Calculated properties

crystal & symmetry & case & method & remark & result \\
\hline
rock-salt MgO with 2 Sc for Mg and 2 N for O in 16 formula units & - & lowest arrangement found, stress-free, space group Fmmm, pseudocubic axes a ≤ b ≤ c & r2SCAN+rVV10 & this method missed its lab check & soft-mode frequency along the a axis 387 cm-1; soft-mode frequency along the b axis 344 cm-1; wavenumber of the soft transverse optical phonon polarised along c 344 cm-1; ratio of the soft-mode dielectric strength to the ionic permittivity along a 0.66; soft-mode fraction of the ionic dielectric constant along b 0.15; ratio of the soft-mode dielectric strength to the ionic permittivity along c 0.15 \\
Si–N bond cleavage by HF together with H3O⁺ in the silicon nitride cluster model Si(NH2)3-NHSiF3 in aqueous solution & - & associative reaction path, 1 M etchant as a preformed complex, 3 added explicit waters & LC-ωPBE-D3(BJ)/SMD//B3LYP-D4 & this method missed its lab check; in ωB97M-V/SMD it lies below a neighboring minimum, so is no barrier from that side & ΔG‡ of TS2 (2 H transfers) measured from the separated reactants at 25 °C -69.2 kJ/mol \\
reaction Al(iPr-amd)(C2H5)2* → Al(C2H5)2* + iPr-amd* on Al/Cu-terminated θ-CuAl2(101) & - & iPr-amd: N,N'-diisopropylacetamidinate & rev-vdW-DF2 & - & Al–N distance in the transition state, breaking bond 2.86 Å; transition-state imaginary-mode wavenumber with immobile slab atoms, sign dropped 64 cm-1; net QTAIM charge on the adsorbate in the transition state -0.51 e; zero-point energy contribution to the forward activation barrier -0.02 eV \\
Si–N bond cleavage by H3PO4 together with H3O⁺ in the silicon nitride cluster model SiH(OH)2-NHSiH3 in aqueous solution & - & associative reaction path, 1 M etchant as a preformed complex, 3 added explicit waters & ωB97M-V/C-PCM//B3LYP-D4 & this method missed its lab check & relative Gibbs energy of the pre-reactive complex (25 °C, separated reactants as zero) 20.0 kJ/mol; Gibbs energy of activation for TS1 measured from the separated reactants (Si-O formation and H transfer, 25 °C) 21.9 kJ/mol; Gibbs free energy change for forming the intermediate adduct from the separated reactants at 25 °C -5.0 kJ/mol; ΔG of TS2 vs. separated reactants (Si–N cleavage, 25 °C) 16.3 kJ/mol; product-complex free energy at 25 °C, referenced to the free reactants -54.0 kJ/mol \\
a shorted capacitor of polar (Pca21) Hf0.5Zr0.5O2 (111) between Pt(111) electrodes & - & 6 cation planes thick, ordered alloy, fcc Pt strained to fit the film, abrupt single-domain model, polarization counted from cubic fluorite, with 1/2 O removed and 1/2 N added for each outermost cation at its top interface & r2SCAN+rVV10 & not checked against measurements; an electrode reconstructed; an energy is sensitive to the k-mesh & energy difference between polarization states (up minus down) 0.08 J/m^2 \\
indium gallium zinc oxide (InGaZnO4) & P2/m & N dopant on an O site adjacent to a Sn dopant on a Ga site, cation-ordered cell, O site with 2 Ga + 2 Zn neighbours and average bond length 2.03 Å, M = 1 μB at charge +3, M = 0 μB at charge +2 & HISS & one charge is never the lowest (negative U); the pair isn't bound at some charges; such barriers missed their lab check, and real ones can be far lower & classical barrier for electron capture at charge state +3 (configuration-coordinate diagram) 0.28 eV; ΔE_b for e⁻ capture (Marcus), initial charge state +3 0.31 eV; classical barrier for hole capture at charge state +2 (configuration-coordinate diagram) 0.01 eV; nonradiative hole capture barrier in the Marcus approximation, charge state +2 before capture 0.01 eV \\
titanium aluminum carbide (Ti2AlC) & P6_3/mmc & phosphorus trapped by the aluminum vacancy & r2SCAN+rVV10 on rescaled r2SCAN geometries & not checked against measurements & log10 of the vacancy concentration per host atom required to trap 50% of the P at 100 °C -47.6; log10 of the vacancy concentration per host atom required to trap 50% of the P at 400 °C -26.9; log10 of the vacancy concentration per host atom required to trap 50% of the P at 800 °C -17.2 \\
SiC & F-43m & Sn_Si substitutional defect at a 90° Shockley partial with C core, Burgers vector 1/6⟨112⟩, line along ⟨110⟩, glide plane (111), core structure: glide set, with the double-period reconstruction, one defect per 12.3 Å of line & DFT (r2SCAN) & - & nearest-neighbor distance of Sn in bulk, q = 0 2.09 Å; Löwdin partial charge of Sn in the bulk for the 0 charge state 1.09 e; ΔV_rel (bulk, q = 0) 9.6 Å³ \\
SiH4 adsorbed on Si-terminated MnP-type RhSi(011) (axes b < a < c) precovered with 4.4 CH2CHCH2 per nm² & - & 1.58 nm² cell & rev-vdW-DF2 & this method missed its lab check on clean surfaces & E_ads (negative if bound) -0.24 eV \\
reaction Ni(acac)2(g) + 6 Zn(C2H5)2(g) → Ni(s) + 6 Zn(g) + 15 C2H4(g) + 4 CO(g) + 7 H2(g) & - & acac: acetylacetonate & ωB97M-V with measured sublimation enthalpies & this method missed its lab check & enthalpy of reaction at 298 K 16.88 eV \\
Al-for-Si substitution in the near-interface region of SiO2 on polar-oriented 4H-SiC & - & in 4H-SiC, 5.9 Å from interface 1 on the Si face (0001) facing SiO2, bonded to 4 C & hybrid DFT (HSE06) & one site in one model; shallow levels aren't counted & equilibrium charge state for E_F = E_VBM of 4H-SiC 0.00 e; lowest-formation-energy charge state at the 4H-SiC conduction band minimum -1 e \\
gaseous OsO2F & - & name: fluorodioxoosmium & G0W0@ωB97X-D3(BJ)//ωB97X-D3(BJ) & not checked against measurements & vertical ionization energy from occupied level 1 (counted from the HOMO, degenerate levels as one) 10.4 eV; vertical ionization energy from occupied level 2 (counted from the HOMO, degenerate levels as one) 10.6 eV; vertical ionization energy from occupied level 3 (counted from the HOMO, degenerate levels as one) 11.0 eV; vertical ionization energy from occupied level 4 (counted from the HOMO, degenerate levels as one) 13.2 eV; vertical ionization energy from occupied level 5 (counted from the HOMO, degenerate levels as one) 13.9 eV; vertical ionization energy from occupied level 6 (counted from the HOMO, degenerate levels as one) 14.1 eV \\